First-principles data

At the r2SCAN+rVV10 level, a (100) TiO2/GeO2 SL (anatase) (2 and 1 cation planes in turn, stress-free, space group Imma) (remark: not checked against measurements) shows an O weight at the valence band maximum (VBM) of 0.99, a Ti-projected weight of the conduction band edge of 0.94 and an O-projected weight of the conduction band edge of 0.06.

At the HISS level, Ru incorporated on the Cd sublattice in CdTe (cadmium telluride) (net spin 4 μB at charge 0 and 3 μB at charge -1) (remark: such barriers missed their lab check, and real ones can be far lower) shows a ΔEb for electron capture, q = 0 (classical, from potential energy curves along the configuration coordinate) of 0.26 eV, an Eb (Marcus), electron capture, q = 0 of 0.27 eV and a Marcus barrier height for hole trapping at the defect with charge -1 of 2.47 eV.

At the RPBE on r2SCAN geometries level, Re on Ta's site in Ta2C (P-3m1) (remark: not checked against measurements) shows a Re impurity formation energy, referenced to bulk Re and bulk Ta of 1.20 eV.

At the HSE06 hybrid DFT level, a missing Y atom in cubic Y2O3 (Ia-3) (on the Y site with 6 O neighbours at a mean 2.28 Å, net spin 1 μB at charge 0 and 0 μB at charge -1) (remark: one charge is never the lowest (negative U); such energies were too low in their lab check) shows an Eem for electron capture at q = 0 (vertical, if radiative) of 2.00 eV and a vertical defect-to-conduction-band transition energy, initial charge -1 of 5.11 eV.

At the LAK on r2SCAN geometries level, an O atom (neighbours Zn at 1.95 Å (which has 4 O), Zn at 1.97 Å (4 O), Zn at 1.99 Å (4 O), Zn at 2.01 Å (4 O); 2.16 Å from the defect) at an O vacancy (charge +2; the missing O was bonded to 4 Zn; nearest metals Zn at 2.1 Å, Zn at 2.4 Å, Zn at 2.5 Å, Zn at 2.5 Å and Zn at 3.0 Å) in amorphous Ga-Zn mixed oxide with a molar Ga-to-Zn ratio of 1:5 (remark: such values missed their lab check; a learned potential made the glass) shows a ¹⁷O NMR quadrupolar coupling parameter C_Q of -1.16 MHz and an asymmetry parameter η of the electric field gradient tensor of 0.89.

According to RPBE on rescaled r2SCAN geometries, a substrate-free layer, 1.11 nm thick, parallel to the (10-11) plane of Ti (P63/mmc) (10 atomic layers, both faces Ti-terminated and cut 0.37 Å above the next layer, 300 K, current along [11-2-3]) (remark: not checked against measurements; functionals differ widely on its moments) has a Sharvin conductance per width GSh/W at a Fermi-level offset of -0.2 eV of 4.27 G₀/nm, a Sharvin conductance per width GSh/W at a Fermi-level offset of -0.1 eV of 4.05 G₀/nm, a Sharvin conductance per width GSh/W at a Fermi-level offset of +0.1 eV of 4.40 G₀/nm and a Sharvin conductance per width GSh/W at a Fermi-level offset of +0.2 eV of 4.24 G₀/nm.

According to r2SCAN+rVV10, a metal-ferroelectric-metal stack of (001)-oriented P4mm PbZr0.5Ti0.5O3 and Al(001) electrodes at zero bias (16 cation planes thick, ending in (Zr,Ti)O2 below and PbO above, ordered alloy, fcc Al strained to fit the film, abrupt single-domain model, polarized away from the top interface, planes counted from the interface that the polarization points away from) (remark: not checked against measurements) has a plane-resolved DOS at E = EF in cation plane no. 7 of 5.6e-07 per eV per cation, a plane-resolved DOS at E = EF in cation plane no. 8 of 4.1e-07 per eV per cation, a plane-resolved DOS at E = EF in cation plane no. 9 of 1.6e-07 per eV per cation, a plane-resolved DOS at E = EF in cation plane no. 10 of 3.4e-06 per eV per cation, a plane-resolved DOS at E = EF in cation plane no. 11 of 4.6e-06 per eV per cation and a plane-resolved DOS at E = EF in cation plane no. 12 of 6.2e-05 per eV per cation.

According to PBEsol on HSE06 geometries, a complex of a missing O atom and Sc incorporated on the Zr sublattice in monoclinic ZrO2 (charge 0, spin 1/2, on the O site with 3 Zr at a mean 2.09 Å, about C1 symmetry, nucleus: Sc with 6 O at 2.06 to 2.22 Å, part of the defect, 4.16 Å from the atom with the most spin) (remark: transition-metal guests' couplings missed their lab check) has a ⁴⁵Sc isotropic hfc constant of 39.7 MHz and an axial anisotropic part b of the scandium-45 hyperfine tensor (A∥ = a + 2b) of 7.31 MHz.

According to r2SCAN+rVV10, WF6 adsorbate on a GaAs(100)-(2×2) slab ending in As dimers that each hold one H atom (coverage 0.78 per nm², intact) has an energy cost of deforming the surface to its adsorbed geometry of 0.25 eV, a ΔE_def of the adsorbate of 1.17 eV, an interaction energy between the deformed adsorbate and the deformed surface of -1.82 eV and a dispersion component of the adsorption energy from the nonlocal correlation functional of -0.34 eV.

At the CCSD(T)//ωB97X-D3(BJ) level, the reaction VOCl3(g) + SiHCl3(g) → VO(SiCl3)Cl2(g) + HCl(g) (remark: not checked against measurements; a species has a lower, rearranged form) shows a heat of reaction ΔH at 298 K of 100.7 kJ mol⁻¹.

According to HSE06 on r2SCAN geometries, an O atom (bonded to 4 In; 2.58 Å from the defect) at interstitial H (charge -1; as H on metal; nearest metals In at 1.8 Å, In at 2.0 Å, In at 2.9 Å, In at 3.1 Å and In at 3.1 Å) in glassy In2O3 (remark: such values missed their lab check; a learned potential made the glass; usually not the lowest form at this charge; includes a lasting rearrangement of the glass) has a ¹⁷O NMR quadrupolar coupling parameter C_Q of 1.87 MHz.

At the r2SCAN meta-GGA level, Bi diffusion by exchange with a vacancy in MoP (molybdenum phosphide) (P-6m2) (on Mo's site, paired with a vacancy of Mo) (remark: a structure wasn't relaxed in its final electronic state) shows a QTAIM (Bader) net atomic charge of Bi at the saddle point of 0.84 e, a μ(Bi) at the transition state of 0.01 μ_B, a relaxation volume ΔV_rel at the transition state of 21.7 Å3, a shortest Bi-P interatomic distance at the saddle point of 2.63 Å and a shortest Bi-Mo interatomic distance at the saddle point of 3.20 Å.

At the HSE06 on r2SCAN+rVV10 geometries level, Pca2₁ HfO2 with Y on 6.25% and Nb on 6.25% of the cation sites ((001) film at -2% biaxial strain, one quasi-random Hf28Y2Nb2O64 cell, uniform polarization reversal with the polar and spacer layers swapping roles) shows a calculated band gap Eg (at the transition state) of 4.71 eV.

According to HSE06 on r2SCAN geometries, an O atom (neighbours Ga at 1.81 Å (which has 3 O), Ga at 1.82 Å (4 O), Zn at 2.05 Å (5 O); 3.06 Å from the defect) at an O vacancy holding one H (charge 0; as H on metal; the missing O was bonded to 2 Ga and 1 Zn; nearest metals Ga at 1.6 Å, Ga at 1.9 Å, Zn at 2.3 Å, Ga at 3.0 Å and Ga at 3.3 Å) in amorphous Ga-Zn mixed oxide with a molar Ga-to-Zn ratio of 5:1 (remark: a learned potential made the glass; this form is never the stable one in HSE06) has a site-projected s spin magnetisation (PAW sphere) of 0.003 electrons and an atomic p spin population (PAW sphere) of 0.055 electrons.

At the DFT-LDA level, an α-In2Se3-type monolayer of AlGaSe2Te (Se-Al-Te-Ga-Se from the bottom) (the polar form is the one with its fourfold metal below, in a form that is polar, but stacked as AbBaC, on the polar form's lattice) (remark: not checked against measurements; rough, as the gap is nearly or fully closed; the gap closes away from the polar form, so it's sensitive to the k-mesh; the polar form is unstable) shows an energy relative to the polar form of -29.09 meV per 5-atom cell.

According to rev-vdW-DF2, the reaction Ir(Me-amd)(CO)2* → Ir(CH3NC(CH3)NCH2)(CO)2* + H* on Ir(111) precovered with 23.0 B per nm² (1.61 nm² cell, Me-amd: N,N'-dimethylacetamidinate) (remark: this method missed its lab check on clean surfaces' barriers; the surface itself rearranges; the layer rearranges into a lower form than its reference; the search may have missed a lower arrangement of the layer) has a transition-state energy referenced to the vapor-phase reactant of -1.95 eV.

According to r2SCAN+rVV10, a single Zn adatom on Mo(211) (remark: this method missed its lab check on metal adatoms; the slab's magnetism may be an artefact) has an adsorption energy relative to the free atom (negative = bound) of -2.385 eV.

According to r2SCAN+rVV10, tetragonal (P42/nmc) Hf0.25Zr0.75O2 with Ga on 6.25% of the cation sites and compensating vacancies on 1.56% of the O sites (stress-free, one quasi-random Zr23Hf7Ga2O63 cell) has a volume per cation of 33.22 Å3.

At the LAK on r2SCAN geometries level, an In atom (bonded to 5 O; to 6 O without the defect; 2.60 Å from the defect) at an O vacancy holding one H (charge +1; as H on metal; the missing O was bonded to 2 In and 1 Ga; nearest metals Ga at 1.8 Å, In at 2.1 Å, In at 2.6 Å, In at 3.2 Å and In at 3.7 Å) in amorphous 3:1:1 indium-gallium-zinc oxide (remark: such values missed their lab check, which had only other elements; a learned potential made the glass) shows a C_Q (e²qQ/h) of ¹¹⁵In of 248 MHz.

According to CCSD(T)//ωB97X-D3(BJ), the homogeneous gas reaction in which BBr3 and GeH4 swap ligands to yield BHBr2 and GeH3Br (remark: not checked against measurements) has a heat of reaction ΔH at 298 K of -8.6 kJ mol⁻¹.

According to DD-PBE0 on HSE06 geometries, a complex of a missing O atom and Cu incorporated on the Zn sublattice in ZnO (zinc oxide) (charge 0, spin 1/2, about Cs symmetry, nucleus: Zn with 4 O at 1.96 to 2.00 Å, 3.22 Å from the atom with the most spin, mean of 2 alike) (remark: this charge is never the stable one; the isotropic part lacks core polarization) has an isotropic part of the zinc-67 hyperfine coupling of -1.66 MHz and a ⁶⁷Zn dipolar hyperfine coupling T (A∥ = a_iso + 2T) of -0.27 MHz.

At the r2SCAN on r2SCAN+rVV10 geometries level, one Kr atom in Al2SiO5 with an amorphous structure (remark: not checked against measurements; a learned potential made the glass; in some cells counted from a lower form of the glass) shows a solution energy at the most stable site (relative to the free gas, negative if bound, median of 5 cells) of 0.86 eV.

According to r2SCAN meta-GGA, Au migration by the interstitial mechanism in cubic BAs (F-43m) (path: the lowest for long-range travel, charge +1) (remark: not checked against measurements) has a lowest principal value of the migration dipole tensor, P_saddle − ⟨P_ground⟩ with the ground state averaged over its orientations (positive when it dilates the lattice) of -9.2 eV, a second-largest eigenvalue of the migration dipole tensor P_sad − ⟨Pgs⟩, ground state averaged over its orientations, positive sign for dilation of 9.1 eV and a largest principal value of the saddle-point elastic dipole tensor relative to the orientationally averaged ground-state dipole tensor (positive for lattice expansion) of 13.2 eV.

At the PBE0-D3(BJ)/SMD//B3LYP-D4 level, the H3PO4-aided aqueous reaction of water with the SiCN model cluster SiF3-NHSi(CH3)3 that breaks the Si–N bond (3 further explicit waters, etchant at 1 mol/L, associative path) (remark: this method missed its lab check) shows a relative Gibbs energy of intermediate 3 (adduct, 25 °C, separated reactants = 0) of -34.6 kJ mol⁻¹, a fourth-TS Gibbs energy measured from the separated reactants, Si-O breaks and 2 H transfers, 25 °C of 22.1 kJ mol⁻¹, a G_rel of the 4th intermediate (adduct, 25 °C, separated reactants as reference) of -5.5 kJ mol⁻¹, a Gibbs free energy of the fifth transition state (Si–N bond cleavage) relative to the separated reactants at 25 °C of 13.9 kJ mol⁻¹ and a G(product complex) − G(separated reactants) at 25 °C of -54.5 kJ mol⁻¹.

At the HSE06 hybrid DFT level, Pt in an interstitial position in Dy2O3 (dysprosium oxide) (Ia-3) (remark: a further charge may be stable; a lower state may be missing; this method missed its lab check) shows a max. stable charge state q of 4 e and a q_min (lowest stable charge state) of -2 e.

At the rev-vdW-DF2 level, atomic H adsorbed on Ru/Si-terminated CsCl-type RuSi(110) precovered with 12.3 Si per nm² (0.97 nm² cell) shows a sum of net atomic Bader charges over the adsorbate of -0.61 e, an adsorption-induced work function shift Δφ of -0.10 eV and an upper end of the adsorbate's harmonic vibrational spectrum of 1899 cm-1.

At the LAK on r2SCAN geometries level, an O atom (bonded to 3 In; 2.93 Å from the defect) at an O vacancy (charge 0; the missing O was bonded to 2 In and 1 Ga; nearest metals Ga at 1.6 Å, In at 2.0 Å, In at 2.6 Å, In at 3.1 Å and In at 3.4 Å) in amorphous In-Ga mixed oxide with a molar In-to-Ga ratio of 2:1 (remark: such values missed their lab check; a learned potential made the glass) shows a ¹⁷O NMR quadrupolar coupling parameter C_Q of 3.52 MHz.

At the PBEsol ΔSCF on r2SCAN+rVV10 geometries level, a surface Hf atom (bonded to 6 O, and to O of the adsorbate; 1.9 Å below the adsorbate-free surface's top heavy atom) beside the adsorbed product of the step O-Ta(NMe2)4* + H2O → O-Ta(NMe2)3(OH)* + HNMe2 (earlier: Ta(NMe2)5 binds at O-H and loses NMe2 as HNMe2) on hydroxylated monoclinic HfO2(-111), with 2.3 terminal OH and 2.3 bridging OH per nm² (coverage 0.76 per nm²) (remark: its lab check passed, but had no case like this; its calibration, in a metal, may not carry over; the product may have lower forms; less sure for a transition metal in a compound) shows a Hf 4f7/2 core-level binding energy (CLBE, from the surface's pre-adsorption vacuum level, aligned to one measured peak) of 20.95 eV.

At the harmonic transition-state theory on optB88-vdW//rev-vdW-DF2 level, the reaction CH3C* → CH3* + C* on Al-terminated Ni2Al3(10-11) (remark: the same calculation in rev-vdW-DF2 missed its lab check on barriers) shows a base-10 logarithm of the forward reaction rate constant in s⁻¹ at 200 °C of -4.2, a base-10 logarithm of the forward reaction rate constant in s⁻¹ at 300 °C of -1.2, a base-10 logarithm of the forward reaction rate constant in s⁻¹ at 400 °C of 0.9 and a log10 of the site-normalized backward rate constant in s⁻¹ at unit coverages, 300 °C of -2.9.

At the PBE0-D3(BJ)/SMD//B3LYP-D4 with no outer waters level, the aqueous conversion of [Ce(C2H5O7P2)(OH)(H2O)4] (dodecahedral, singlet, ligand bound by 3 phosphoryl O, protonated at alcohol O and phosphoryl O) to [Ce(C2H5O7P2)(OH)(H2O)3] (pentagonal bipyramidal, singlet, ligand bound by 3 phosphoryl O, protonated at alcohol O and phosphoryl O) (balanced by liquid water; ligand, in any protonation state: 1-hydroxyethane-1,1-diphosphonate) (remark: not checked against measurements) shows a standard Gibbs energy change at 25 °C of -7.9 kJ mol⁻¹.

According to r2SCAN meta-GGA, Fe interstitial in a-Si3N4 (charge +2, mean over cells' lowest sites) (remark: a learned potential made the glass; the guest binds to a flaw of the glass in some cells) has a QB(Fe) of 1.26 e and a total magnetization of 4 μ_B.

At the LAK on r2SCAN geometries level, an O atom (bonded to 1 In and 2 Ga; 2.34 Å from the defect) at an O vacancy (charge +2; the missing O was bonded to 1 In and 2 Ga; nearest metals Ga at 2.4 Å, Ga at 2.6 Å, In at 2.6 Å, In at 3.0 Å and Ga at 3.1 Å) in amorphous In-Ga oxide (In:Ga = 1:5) (remark: such values missed their lab check; a learned potential made the glass; includes a lasting rearrangement of the glass) shows a ¹⁷O NMR quadrupolar coupling parameter C_Q of 6.29 MHz.